Calculated properties

[HSE06-D3(BJ)//r2SCAN+rVV10] Si(100) (2×1) dimer surface, one OH and one H per dimer, OH on the same-side atom of successive dimers, reaction O-H* + O-Si(SiCl3)Cl2* → (O)2Si(SiCl3)Cl* + HCl (later ligand exchange; following O-H* + Si2Cl6 → O-Si(SiCl3)Cl2* + HCl; the grafted Si is bonded to one O of the surface; SiCl3 = trichlorosilyl), in-plane supercell area 1.18 nm² (remark: not checked against measurements; includes a rearrangement after desorption; may be largely strain): energy needed to release the adsorbed product into the gas phase = -0.23 eV
[HSE06-D3(BJ)//r2SCAN+rVV10] α-cristobalite SiO2 cut along the (101) plane and hydroxylated to 4.9 Q³ Si–OH groups per nm², etch step (*O)GeF3 + HCl(g) → *OH + GeClF3(g) (HCl breaking the last Ge-O back bond; once the site has reacted with 2 HF; Ge in place of the reacting Si atom; the site also has a dative bond to *OH), A_cell = 1.63 nm² (remark: not checked against measurements; a better way to the gas may need less): energy required to desorb the volatile reaction product = 0.52 eV